Calculated properties

Within PET-OMat-S (machine-learned potential), ordered MgS0.25Te0.75 (space group P3m1) is found to have a shear modulus (VRH average) of 12.04 GPa, a Young's modulus E in the Hill approximation of 32.59 GPa, an elastic stiffness coefficient c11 of 54.12 GPa, an elastic stiffness coefficient c12 of 30.21 GPa, an elastic stiffness coefficient c13 of 26.21 GPa and an elastic stiffness coefficient c33 of 58.98 GPa.

Within PBEsol+DMFT, Y2TiAl9 (space group P-3m1) is found to have a long-time d-shell moment in the paramagnet (maximum over sites) of 0.125 μB, a largest instantaneous d-shell magnetic moment of 1.651 μB and a m*/m_band of 1.043.